Calculated properties

Calculations on ordered Zr2In0.5Ga0.5 (space group I422) with PET-OMAD-S (machine-learned potential) yield an elastic constant C44 of 68.23 GPa, a VRH Poisson's ratio of 0.276, a speed of sound (longitudinal, polycrystalline) of 4.852 km/s, a polycrystalline shear wave velocity of 2.699 km/s and a Debye temperature from elastic constants of 324.0 K.